* indium gallium aluminum antimonide (InGa3Al4Sb8) (#160): HSE06 formation energy -0.25 eV/atom
* barium manganese niobium oxide (Ba2MnNbO6) (#225), ferromagnetic: r2SCAN+rVV10 computed band gap 0.00 eV
* In2Ga2AsSb3 (#156): PBEsol bulk modulus 48 GPa
* RaCrS2 (P4/nmm): LDA density of states within about 0.2 eV of the Fermi level 0.215 states/eV per atom, spin polarisation near the Fermi level 23.70 %, shear modulus (Hill average) 32.18 GPa, Young's modulus (Hill average) 82.06 GPa, elastic constant C11 122.0 GPa, elastic constant C12 58.09 GPa
* tin platinum sulfide (SnPt4S10) (#12): rev-vdW-DF2 volume 19.6 Å³/atom
* Ca2Hf2S3O3 (#42), same cell size and shape as Ca2Ti2S3O3: GAM (remark: doubtful) hole mass (harmonic mean over directions) 2.396 m_e
* hafnium zirconium tungsten silicide (HfZrW2Si2) (#38): r2SCAN density 11.41 g/cm³, mean distance to the nearest neighbour 2.572 Å, lattice constant a 3.444 Å, lattice constant b 4.682 Å, lattice constant c 12.51 Å, mean distance from the Zr site to its 10 nearest neighbours 2.881 Å
* tantalum iridium oxide (Ta2IrO6) (#164): HSE06 (remark: without LO-TO splitting) highest zone-center phonon frequency 720 cm-1
* ruthenium iron zinc carbide (RuFe2ZnC) (#123), uniaxial strain ∥ [001]: +2.4%: r2SCAN net magnetic moment 0.91 μB/atom
* molybdenum cobalt silicide (Mo2Co3Si) (#194): SCAN density of states within about 0.4 eV of the Fermi level 1.063 states/eV per atom
* VNi3 (P63/mmc): LDA formation energy -0.27 eV/atom
* SiC2N4 (Pn-3m), +3% biaxial strain in the (001) plane: vdW-DF2 volume 21.0 Å³/atom